{"formula": "4H-SiC", "sg": "P63mc", "case": "Ag on C's site, 4H polytype, hexagonal (h) C site, charge +3", "xc": "r2SCAN meta-GGA", "smallest eigenvalue of the on-site force-constant matrix of Ag [eV/Å²]": 12.4, "on-site IFC of Ag (intermediate axis) [eV/Å²]": 12.4, "on-site force constant of Ag along the stiffest direction [eV/Å²]": 14.3}
{"formula": "zinc-blende GaAs", "sg": "F-43m", "case": "Ag on Ga's site, charge -2", "xc": "DFT (PBEsol)", "on-site IFC of Ag (isotropic) [eV/Å²]": 6.7}
{"formula": "sapphire (aluminum oxide)", "case": "Ag_Al center, charge state -2, Ag relaxed off-center", "xc": "HSE06 hybrid DFT", "smallest eigenvalue of the on-site force-constant matrix of Ag [eV/Å²]": 5.3, "on-site IFC of Ag (intermediate axis) [eV/Å²]": 19.2, "on-site force constant of Ag along the stiffest direction [eV/Å²]": 19.2}
{"formula": "aluminum nitride (AlN)", "case": "Ag_Al center, defect charge of -2", "xc": "DFT (PBEsol)", "remark": "from a small supercell, whose images affect the defect strongly", "smallest eigenvalue of the on-site force-constant matrix of Ag [eV/Å²]": 6.4, "on-site IFC of Ag (intermediate axis) [eV/Å²]": 6.4, "on-site force constant of Ag along the stiffest direction [eV/Å²]": 8.2}
{"formula": "silicon (Si)", "case": "Agᵢ center, defect charge of +1", "xc": "DFT (PBEsol)", "on-site IFC of Ag (isotropic) [eV/Å²]": 5.5}